{"formula": "SrNb2O4", "sg": "Pbcm", "xc": "BSE on r²SCAN", "linear dichroism of the O K edge [Mb]": 1.39, "depth of the O K edge's first peak under the conduction band by the Bethe-Salpeter equation [eV]": 0.1}
{"formula": "NaNiIO6", "sg": "P312", "xc": "BSE on r²SCAN", "linear dichroism of the O K edge [Mb]": 0.54, "depth of the O K edge's first peak under the conduction band by the Bethe-Salpeter equation [eV]": 2.0}
{"formula": "AlPO4", "sg": "I-4", "xc": "BSE on r²SCAN", "linear dichroism of the O K edge [Mb]": 0.48, "depth of the O K edge's first peak under the conduction band by the Bethe-Salpeter equation [eV]": 0.5}
{"formula": "Mg3Nb2O8", "sg": "Cmce", "xc": "BSE on r²SCAN", "linear dichroism of the O K edge [Mb]": 2.39, "depth of the O K edge's first peak under the conduction band by the Bethe-Salpeter equation [eV]": 3.1}
{"formula": "ThTa2O7", "sg": "C2/m", "xc": "BSE on r²SCAN", "linear dichroism of the O K edge [Mb]": 3.09, "depth of the O K edge's first peak under the conduction band by the Bethe-Salpeter equation [eV]": 0.3}
{"formula": "CdGe2O5", "sg": "P-1", "xc": "BSE on r²SCAN", "linear dichroism of the O K edge [Mb]": 1.71, "depth of the O K edge's first peak under the conduction band by the Bethe-Salpeter equation [eV]": -1.6}